LiAg2TaSe4 (I-4), -3% uniaxial strain along [100] | SG4 | theoretical band gap: 1.06 eV
Ge2 Pb1 S1 Se2 (No. 44) | PBEsol | mean electron effective mass: 0.16 m_e
Cu1 O4 Sn1 Zn2 (No. 44), under 8 GPa pressure | LDA | density of states within about 0.2 eV of the Fermi level: 0.421 states/eV per atom
Cd1 Na1 P1 S4 (No. 82) | evGW0@r2SCAN | theoretical smallest direct gap: 5.298 eV
ZrTiMn2Co2 (P-4m2) | LDA | net magnetic moment: 0.17 μB/atom
Ir1 O4 Ti1 (No. 47) | r2SCAN | volume: 10.6 Å³/atom
Cl3 Cu1 Mg1 (No. 148) | PBEsol | theoretical smallest direct gap: 2.724 eV
Ca2AuP (Cmcm) | SCAN (remark: doubtful: it includes the strain energy of another functional's geometry) | formation energy: -1.01 eV/atom
ordered LaCd0.5Zn0.5PO (No. 115) | MACE-MPA-0 (machine-learned potential) | volume: 19.0 Å³/atom
Br4 K2 Mn1 (No. 139), lattice parameters set to Rb2MnBr4 values | HSE06 | theoretical band gap: 3.54 eV
RuBi2O6 (C2/m), -0.8% biaxial strain in the (100) plane | r2SCAN | lattice constant a: 16.06 Å | lattice constant b: 3.755 Å | lattice constant c: 7.991 Å | density: 8.654 g/cm³ | mean distance to the nearest neighbour: 2.044 Å | shortest distance from Bi to its first shell of neighbours: 2.285 Å
Ag1 Cd2 Ce1 (No. 221) | r2SCAN | density of states within about 0.4 eV of the Fermi level: 1.208 states/eV per atom | spin polarisation near the Fermi level: 56.78 % | largest spin moment on one atom: 1.361 μB